| compound | case | theory | remark | result |
|---|---|---|---|---|
| hydroxylated monoclinic HfO2(-111) surface (2.3 terminal OH/nm², 2.3 bridging OH/nm²) | surface O atom (bonded to Hf, and to Hf of the adsorbate; accepting an H bond from O; level with the adsorbate-free surface's top heavy atom) beside the adsorbed product of the step O-H* + HfCp2Me2 → O-Hf(C5H5)2Me* + CH4, coverage 0.76 × 10¹⁴ cm⁻² | r²SCAN+rVV10 | the product may have lower forms | r(O-Hf) 2.00 Å; O–Hf bond length to the adsorbate 1.94 Å; H···acceptor distance of the hydrogen bond accepted from O 1.85 Å |
| vacant O site near the boundary between non-crystalline HfO2 and non-crystalline InGaZnO4 | 4.0 Å deep in the a-InGaZnO4 layer measured from interface 1, bonded to 3 Ga | HSE06 | one site in one model; includes a wider rearrangement of the stack; not converged with the cell's size; a lower structure may be missing; this method missed its lab check | effective U for charge state +1 -1.51 eV |
| Pca2_1 Hf0.5Zr0.5O2 (111) slab in vacuum (5 cation layers) | polar c axis, layer-by-layer Hf/Zr ordering, OH⁻ and H⁺ adsorbed on the positive and negative faces respectively, each at 2 per 45 Å² | r²SCAN+rVV10 | not checked against measurements; it may have no barrier to the lower form; only metastable | deviation of the cation interplanar spacing d_1,2 from its bulk value (planes indexed from the surface with positive polarization charge) -0.7 %; deviation of the cation interplanar spacing d_2,3 from its bulk value (planes indexed from the surface with positive polarization charge) -2.5 %; deviation of the cation interplanar spacing d_3,4 from its bulk value (planes indexed from the surface with positive polarization charge) -2.2 %; deviation of the cation interplanar spacing d_4,5 from its bulk value (planes indexed from the surface with positive polarization charge) -0.3 % |
| the fifth intermediate in the aqueous cleavage of the Si-O bond of Si(NH2)3-OSiH3 (a cluster model of silicon oxynitride) by water (helped by H3PO4) | 3 further explicit waters, etchant at 1 mol/L, associative path; at this point: adduct | ωB97M-V/SMD//B3LYP-D4 | - | Wiberg bond index (WBI) for the Si-O bond to the departing group 0.59; partial charge on the central Si from IAO population analysis 1.77 e; IAO partial charge of the leaving oxygen atom -1.04 e |
| two-layer vdW heterostructure stacked AbA CbC with WSe2 beneath WSSe (Se-W-S from the bottom) | sites labeled bottom to top, uppercase for anions and lowercase for cations, strained to the same lattice parameter | rev-vdW-DF2 with spin-orbit coupling | not checked against measurements | VBM energy at K with the top-side vacuum level set to zero -5.761 eV; fraction of the VBM state localized on layer 1 from the bottom 99 %; fraction of the VBM state localized on layer 2 from the bottom 1 %; conduction-band minimum (CBM) located 0.55 of the way from Γ to K, measured from the upper-surface vacuum level -4.600 eV; fraction of the CBM state localized on layer 1 from the bottom 80 %; fraction of the CBM state localized on layer 2 from the bottom 20 % |
| a-Al2O3 | reaction Al-O + H2S → Al-SH + H-O of one molecule with one Al-O bond, one bond chosen as representative, 1.75 Å long, coordination 4 O at the attacked Al and 3 Al at the leaving O, angles to the bond at that O 123° and 132° | PBE0-D3(BJ) on r²SCAN+rVV10 geometries | barely checked against measurements; a learned potential made the glass; other bonds change too; probably about 0.2 eV too low, to judge by coupled cluster on molecules; the search is unsure in glasses with a metal; the attacked bond doesn't fully break | transition-state energy relative to the gas-phase molecule and pristine glass 3.82 eV |
| atomic rhodium on the Si-terminated (011) face of RhSi with the MnP structure (lattice axes b < a < c) | slab area 1.58 × 10⁻¹⁴ cm² per cell | RPBE//rev-vdW-DF2 | not checked against measurements | average formation energy per adsorbate at a coverage of 0.6 nm⁻², relative to bulk Rh 0.53 eV |
| trigonal LiNbO3 | P_{O}, under the most favourable growth conditions for the dopant, Δμ_P = -0.66 eV and Δμ_O = -3.46 eV relative to the elemental phases | r²SCAN with HSE06 band edges | an unsure finite-size correction; not checked against measurements | formation energy (charge +5, Fermi level at VBM) -13.88 eV |
| bare ruthenium(0001) | (cyclopentadienyl)tris(dimethylamido)hafnium adsorbed on a full inhibitor layer of ethanethiol (bound by EtSH → C2H5S* + ½ H2; 6.3 per nm²), 1.57 nm² of surface per supercell | transition-state theory on optB88-vdW//r²SCAN+rVV10 | not checked against measurements; with estimated vibrations | log10 of the rate constant for non-dissociative desorption in s⁻¹ at 150 °C 10.8; log10 of the rate constant for non-dissociative desorption in s⁻¹ at 250 °C 12.4 |
| (101) surface of α-cristobalite SiO2 with a single-silanol density of 4.9 nm⁻² | C atom (in C8H19N2OW; bonded to 3 H and C; one of 6 alike) of the adsorbed product of the step O-W(NtBu)2(NMe2)* + H2O → O-W(NtBu)2(OH)* + HNMe2 (earlier: W(NtBu)2(NMe2)2 binds at O-H and loses NMe2 as HNMe2), coverage 0.61 × 10¹⁴ cm⁻² | r²SCAN ΔSCF on r²SCAN+rVV10 geometries | not checked against measurements; the product may have lower forms | core-level C 1s binding-energy shift (relative to C bonded to 3 H and C in gaseous W(NtBu)2(NMe2)2) 0.07 eV; initial-state part of the C 1s shift (relative to C bonded to 3 H and C in gaseous W(NtBu)2(NMe2)2) 0.47 eV; final-state (screening) part of the C 1s shift (relative to C bonded to 3 H and C in gaseous W(NtBu)2(NMe2)2) -0.40 eV |
| SnO2 (P42/mnm) with Cl on 2.08% of the O sites (1.1×10²¹ cm⁻³) | periodic array of neutral dopants, at the undoped r2SCAN lattice, site symmetry mm2, no spin-orbit coupling | HSE06 on r²SCAN geometries | not checked against measurements; another form is close in energy, and other methods may prefer it | doping-induced valence band edge shift (aligned at the host cores) -0.021 eV; fraction of spectral weight preserved at the valence band edge 95 %; Cl character at the top of the valence band 1.2 %; change in CBM energy due to doping, with the host atom cores as reference -0.127 eV; Bloch spectral weight of the CB edge 98 %; fraction of the conduction band edge state on chlorine 1.0 % |
| amorphous InGaZnO4 | O atom (bonded to 1 Ga and 3 Zn at 1.84 to 2.22 Å), no defects, quench #5 | LAK on r²SCAN geometries | such values missed their lab check; a learned potential made the glass | nuclear quadrupole coupling constant C_Q of ¹⁷O -2.21 MHz |
| bare W(110) | reaction [C4H10O3P]H* + Hf(OtBu)4 → [C4H10O3P]Hf(OtBu)3* + tBuOH (Hf(OtBu)4 = tetrakis(tert-butoxo)hafnium) at a full inhibitor layer of butylphosphonic acid (bound by BuPO3H2 → PC4H10O3* + ½ H2; 5.4 per nm²), 1.48 nm² cell, gas at 10 Pa | transition-state theory on optB88-vdW//r²SCAN+rVV10 | not checked against measurements; a lower path may exist; from a constrained structure, not a true saddle; with estimated vibrations | Arrhenius parameter E_a for the rate constant from the adsorbed state at 250 °C 6.21 eV; log10 k_fwd (k_fwd in s⁻¹, adsorbed reactant) at 250 °C -50.1; log10 of the reaction probability at 250 °C -60.4 |
| bare Cu2O(111) | ordered monolayer of the carboxylic acid C13H10O2 (R-COOH → RCOO* + H*, R = biphenyl-4-yl, H* on a surface anion) | BEEF-vdW on rev-vdW-DF2 geometries | not checked against measurements; a non-stoichiometric surface may be more stable; a small difference, which magnifies errors; at one density or more, not every molecule is bonded to the surface; at one density or more, protons moved, so the layer isn't quite the equation's product; at one density or more, includes a rearrangement of the surface | ΔE_rxn per additional molecule for a coverage change from 3.23 to 4.84 nm⁻² (exothermic if negative) -0.8 eV |
| polar orthorhombic (Pca21) ZrO2 with Tb on 6.25% of the cation sites and compensating vacancies on 1.56% of the O sites | stress-free, one quasi-random Zr30Tb2O63 cell, single domain, axis 1 the long one and 3 along the polarization as counted from fluorite | LDA | not checked against measurements | piezoelectric tensor element e33 -1.31 C/m²; piezoelectric tensor element e31 0.08 C/m²; piezoelectric tensor element e32 -1.54 C/m²; piezoelectric tensor element e15 0.06 C/m²; piezoelectric tensor element e24 0.92 C/m² |
| hydrogen-passivated Si0.5Ge0.5(100)-2×1 surface (one H on each dimer atom) | O atom (bonded to 2 Si of the surface) of reacted N2O (split into N2 (with no bond to the surface) and O (on Si)), coverage 0.82 × 10¹⁴ cm⁻² | r²SCAN on r²SCAN+rVV10 geometries | one random arrangement of the alloy; other products may be lower | ground-state q_Bader(O) -1.65 e; final-state partial charge on O from Bader analysis, including the charge of the core hole -0.98 e; adsorbate's uptake of Bader electrons in response to core ionisation (overstates the charge transfer) 0.32 |